Calculated properties

Within DFT (r2SCAN), BaZnCl4 (space group Pbcn) is found to have a calculated energy band gap of 5.42 eV.

Within a model fitted to full electron-phonon transport (PBEsol, on bands fitted to HSE06's, with spin-orbit coupling), magnesium cadmium selenide (Mg₂CdSe₃) (space group Cmc2₁, No. 36) (carriers: holes) is found to have an optimised power factor S²σ for hole doping (directional mean, model calibrated on full matrix elements) of 6.6 μW/(cm K²).

Within r2SCAN+rVV10, SiTeY₂ (space group R3̄m, No. 166) (remark: without scattering by electrons; metallic, and in good metals electrons carry most of the heat; the lattice part leaves out scattering by electrons, so may be too high) is found to have a κph,a (300 K, r2SCAN BTE) of 14.68 W/m·K, a lattice thermal cond. κ_latt ∥ b (T = 300 K, r2SCAN, Boltzmann eq.) of 14.68 W/m·K, a phonon thermal conductivity along the c axis at 300 K from r2SCAN Boltzmann transport calculations of 15.92 W/m·K, an isotopically pure average lattice thermal conductivity at 300 K (r2SCAN, BTE) of 15.99 W/m·K and a highest principal lattice thermal conductivity (LTC) at 300 K from an r2SCAN phonon BTE calculation of 15.92 W/m·K.

Within DFT (r2SCAN), bismuth tantalum oxide (Bi₄Ta₂O₁₁) (space group P1̄, No. 2) is found to have a ΔEf of -2.10 eV per atom.

The (101) surface of barium thorium oxide (Ba₂ThO₄) (space group Pbam, No. 55) was studied in DFT (r2SCAN), where its surface energy equals 0.78 J/m^2.

Within DFT (r2SCAN), chalcopyrite cadmium tin phosphide (space group I4̄2d, No. 122) is found to have a highest principal lattice thermal conductivity (LTC) at 300 K from an r2SCAN phonon BTE calculation of 17.47 W/m·K.

Within the Bethe-Salpeter equation for an X-ray absorption spectrum (on r2SCAN's bands), indium vanadate (space group Cmcm, No. 63) (remark: at one of O's 2 sites) is found to have a Bethe–Salpeter O 1s photoabsorption cross section at the lowest-energy peak of 2.59 Mb.

Within r2SCAN+rVV10, the (110) surface of thallium zinc tin sulfide (Tl₂ZnSnS₄) (space group I4̄2m, No. 121) is found to have an ionization potential (IP) of 4.86 eV.

yttrium manganese telluride (Y₄MnTe₇) (space group Cm, No. 8) was studied in DFT (r2SCAN), where its absorption length at 30.4 nm (TDDFT) equals 29.2 nm, its absorption length at 58.4 nm (TDDFT) equals 57.4 nm, its R(30.4 nm) from TDDFT equals 0.37 % and its R(58.4 nm) from TDDFT equals 1.7 %.

The (103) surface of Ti2NbSb (space group P4/mmm) was studied in DFT (PBEsol), where its surface energy equals 1.80 J/m^2.

Within DFT (r2SCAN), AgFO (space group P1̄, No. 2) is found to have an incompressibility of 30 GPa.

The (010) surface of Cd3Se2S (space group Cc) was studied in DFT (r2SCAN), where its surface energy equals 0.39 J/m^2.

Within r2SCAN+rVV10, HoAl3Cl12 (space group P3112) is found to have an incompressibility of 9 GPa.

Within hybrid DFT (HSE06), BiGaO₆Te (space group P312, No. 149) is found to have a HSE06 BTE lattice thermal conductivity κL in the best-conducting direction at 300 K of 5.00 W/m·K.

lithium calcium antimonide (LiCaSb) (space group Pnma, No. 62) was studied in hybrid DFT (HSE06), where its calculated energy band gap equals 1.22 eV.

CSb₃Th₅ (space group P6₃/mcm, No. 193) was studied in r2SCAN, from the optical spectrum, where its Drude plasma frequency equals 3.02 eV.